Calculated properties

[r²SCAN+rVV10] Ir(111) (clean surface), surface Ir atom (bonded to 9 Ir, and to N of the adsorbate; 0.2 Å above the adsorbate-free surface's top heavy atom) beside intact adsorbed SiMe3(NMe2), adsorbed at an areal density of 0.98/nm²: shortest Ir–Ir bond length = 2.73 Å, length of the longest iridium–iridium bond = 2.80 Å, surface–adsorbate Ir–N bond length = 2.31 Å